triclinic As4SO7 (P-1) by r2SCAN+D3(BJ) -> longest distance from S to its first shell of neighbours 2.018 Å
monoclinic BiTeS (C2/m), under biaxial strain of -2% in the (001) plane by GGA-PBEsol -> longest distance from S to its first shell of neighbours 2.961 Å, strain normal to the (001) plane 0.262 %
monoclinic ordered Ti0.75Zr0.25S0.75Se1.25 (Cm), under 2 GPa by r2SCAN+D3(BJ) -> longest distance from S to its first shell of neighbours 2.507 Å, change in volume -4.809 %
orthorhombic Pb3CdSSe3 (Imm2), +2% uniaxial deformation along [100] by r2SCAN+rVV10 -> longest distance from S to its first shell of neighbours 2.934 Å, mean transverse strain -0.503 %
orthorhombic Co2S (Cmcm) by r2SCAN+D3(BJ) -> longest distance from S to its first shell of neighbours 2.161 Å
monoclinic arsenic(II) sulfide (C2/c), under 6 GPa by HSE06+D3 -> longest distance from S to its first shell of neighbours 2.224 Å, change in volume -25.22 %
orthorhombic InGaS3 (Cmc2_1), under biaxial strain of +2.4% in the (010) plane by r2SCAN+D3(BJ) -> longest distance from S to its first shell of neighbours 2.718 Å, strain normal to the (010) plane -1.822 %
orthorhombic bismuth oxysulphide (Pnnm) by HSE06 hybrid DFT -> longest distance from S to its first shell of neighbours 3.903 Å
monoclinic ordered GeS0.25Se0.5Te0.25 (P2/m), under 3 GPa by r2SCAN meta-GGA -> longest distance from S to its first shell of neighbours 2.752 Å, change in volume -4.470 %
monoclinic Cu4PbSiS4Se2 (Cm), under biaxial strain of -3.6% in the (001) plane by r2SCAN meta-GGA -> longest distance from S to its first shell of neighbours 2.338 Å, strain normal to the (001) plane 3.279 %
monoclinic NbWS2Se2 (Pm), under biaxial strain of +0.8% in the (001) plane by r2SCAN+D3(BJ) -> longest distance from S to its first shell of neighbours 2.442 Å, strain normal to the (001) plane -0.302 %
orthorhombic BaSrHfS4 (Cmmm), under biaxial strain of +0.5% in the (001) plane by HSE06 hybrid DFT -> longest distance from S to its first shell of neighbours 2.576 Å, strain normal to the (001) plane -0.419 %
monoclinic TiZr2S5Se (Cm), under biaxial strain of -1.5% in the (001) plane by r2SCAN+D3(BJ) -> longest distance from S to its first shell of neighbours 2.574 Å, strain normal to the (001) plane 1.017 %
triclinic C14H12O8S4 (P-1), under 3 GPa by r2SCAN+D3(BJ) -> longest distance from S to its first shell of neighbours 1.752 Å, change in volume -15.30 %
C28H16S2 (P21/c), at 4.5 GPa by r2SCAN+D3(BJ) -> longest distance from S to its first shell of neighbours 1.734 Å, change in volume -15.96 %
C4H8N2S2 (C2/c), at 6 GPa by HSE06+D3 -> longest distance from S to its first shell of neighbours 1.825 Å, change in volume -21.40 %
Cu2GeS3 (Imm2), at 5 GPa by r2SCAN meta-GGA -> longest distance from S to its first shell of neighbours 2.317 Å, change in volume -5.212 %
orthorhombic In2GeS (Pmn2_1), under 3 GPa by r2SCAN meta-GGA -> longest distance from S to its first shell of neighbours 2.643 Å, change in volume -5.525 %
triclinic Zn6S2Te3Se (P1), under 1 GPa by HSE06 hybrid DFT -> longest distance from S to its first shell of neighbours 2.398 Å, change in volume -1.669 %
monoclinic Li2PbSnS2Se2 (P2), under biaxial strain of +1.5% in the (001) plane by HSE06 hybrid DFT -> longest distance from S to its first shell of neighbours 2.502 Å, strain normal to the (001) plane -1.146 %
triclinic C17H13F3O5S (P-1), under 2 GPa by rVV10 -> longest distance from S to its first shell of neighbours 1.603 Å, change in volume -10.13 %
C4N5S3 (P-1), at 2 GPa by r2SCAN+D3(BJ) -> longest distance from S to its first shell of neighbours 1.720 Å, change in volume -8.612 %
monoclinic elemental sulfur (P2_1/c), -1.2% uniaxial deformation along [001] by HSE06+D3 -> longest distance from S to its first shell of neighbours 2.051 Å, mean transverse strain 0.217 %
monoclinic MgHg2S3 (Cc), -2.4% uniaxial deformation along [010] by HSE06 hybrid DFT -> longest distance from S to its first shell of neighbours 2.561 Å, mean transverse strain 0.820 %